Calculated properties

PBEsol on HSE06 geometries run on monoclinic zirconia [P2₁/c], Sc incorporated on the Zr sublattice paired with an interstitial H atom, charge -1, spin 1/2, about C1 symmetry, nucleus: Zr with 7 O at 2.09 to 2.26 Å, 3.35 Å from the atom with the most spin (remark: hardly checked against measurements for such a metal; this charge is never the stable one; much of the isotropic part may be the PAW potential's error; the isotropic part is numerically unsure by about 3 MHz; the orbital term is left out, and may be large; the isotropic part lacks core polarization) finished: ⁹¹Zr Fermi contact term A_iso = 17.7 MHz